Simulation summary

formula & space group & system & functional & calculated band gap Eg [eV] & measured \\
\hline
V4NiGa & Cmmm & (010) surface, 12.4 Å film & r²SCAN+SOC & 0.0 & - \\
tetragonal zirconium monosulfide & P4/nmm & - & r²SCAN+SOC & 0.0 & ZrS (NaCl type, Fm-3m): band gap 0 eV (a metal, no gap) \\
monoclinic AsSeCl & C2/m & 2D sheet, number of layers: 2 & HSE06+D3 & 1.7 & - \\
monoclinic Ag₂InGaSe₂Te₂ (100) surface & C2 & slab thickness = 12.5 Å & HSE06 & 0.9 & - \\
rhombohedral NiCuAl₂ (11-20) surface & R3m & slab thickness = 4.1 Å & HSE06 & 0.0 & - \\
tetragonal Ta₄NbGe₃ (100) surface & I4/mcm & slab thickness = 10.1 Å & HSE06 & 0.0 & - \\
monoclinic Au₆Ag₅Ge (010) surface & C2/m & slab thickness = 13.0 Å & HSE12s & 0.0 & - \\
rhombohedral Y₂CBr₂ & R-3m & 2D sheet, number of layers: 2 & rVV10 & 0.9 & - \\